DFT results

lithium yttrium tungstate (LiYW₂O₈) [P2/c], (011) facet, outermost layer O, subsurface half a plane of Li₂O₂ and W by r2SCAN -> O surface-atom displacement along the outward normal, referenced to the slab center 0.00 Å
Ni2Pd5 [I4/mmm], (101) surface, ending in Pd over Ni by r2SCAN -> Pd surface-atom displacement along the outward normal, referenced to the slab center -0.05 Å
magnesium bromide (MgBr₂) [P3̄m1], (101̄0) facet, outermost layer Br, subsurface Mg by r²SCAN+rVV10 -> Br surface-atom displacement along the outward normal, referenced to the slab center 0.22 Å
SrAgSF [P4/nmm], (102) surface, ending in AgF over S by r2SCAN -> Ag surface-atom displacement along the outward normal, referenced to the slab center -0.33 Å, F surface-atom displacement along the outward normal, referenced to the slab center 0.01 Å
BiAlS₃(001) [P2₁/c], outermost layer S, subsurface Al by r²SCAN+rVV10 -> S surface-atom displacement along the outward normal, referenced to the slab center -0.45 Å
SbSe₂(201̄) [C2/m], outermost layer Se, subsurface Se and Sb by r²SCAN+rVV10 -> Se surface-atom displacement along the outward normal, referenced to the slab center 0.01 Å
ReFeP(210) [Pnma], outermost layer P, subsurface Re by r2SCAN -> P surface-atom displacement along the outward normal, referenced to the slab center -0.04 Å
LaScCu₂Si₂(101̄0) [P3̄m1], outermost layer half a plane of LaSc, subsurface CuSi by r2SCAN -> La surface-atom displacement along the outward normal, referenced to the slab center -0.22 Å, Sc surface-atom displacement along the outward normal, referenced to the slab center -0.17 Å
ullmannite-type IrSbSe(110), outermost layer Se, subsurface Ir₂SbSe by r2SCAN -> Se surface-atom displacement along the outward normal, referenced to the slab center -0.02 Å
marcasite iron disulphide(010), outermost layer S, subsurface Fe by r2SCAN -> S surface-atom displacement along the outward normal, referenced to the slab center 0.01 Å
BaSrLaBiO₆(11̄2) [P1̄], outermost layer 2 O, subsurface O by r2SCAN -> O surface-atom displacement along the outward normal, referenced to the slab center -0.41 Å
Pt₃In₇(100) [Im3̄m], outermost layer half a plane of In, subsurface PtIn₄ by r2SCAN -> In surface-atom displacement along the outward normal, referenced to the slab center 0.23 Å